Computed values

## L10 MnPd (space group P4/mmm)
DFT (r2SCAN) results
mass density: 9.12 g/cc
decomposition energy ΔEd (compound minus competing phases): -82 meV/atom
atomization energy per atom: 4.21 eV per atom
DOS at the Fermi level: 0.11 per eV per atom